Within r²SCAN, Tl at the Al position (Tl_Al) in Al2Ga2Sr3 (C2/m) (1 in 8) is found to have a substitution energy of -0.07 eV. Within r²SCAN, C substituting for O (6-fold site) in Ba3SrTa2O9 (P-3m1) (3.7% C) is found to have a net spin moment of the cell of 2 μB. Zn2Cu7Ca3 (C2/m) was studied in r2SCAN+D4, where its density of states within about 0.4 eV of the Fermi level equals 0.450 states/eV per atom. Rh at the Si position (Rh_Si) in davemaoite (calcium metasilicate) (Pm-3m) (1 in 8) was studied in PBEsol, where its net spin moment of the cell equals 1 μB and its largest spin moment on one atom equals 0.432 μB.